Simulation summary

Al6VY (space group Fmm2) was studied in r2SCAN, where its D(E) averaged from about 0.4 eV below to about 0.4 eV above EF equals 0.370 states/eV per atom.
Within PBE, Mn3Fe9Co4 (space group Pmmm) is found to have a D(E) averaged from about 0.4 eV below to about 0.4 eV above EF of 0.979 states/eV per atom, a spin polarization around the Fermi energy of 15.11 % and a highest spin magnetic moment among all atomic sites of 2.444 Bohr magnetons.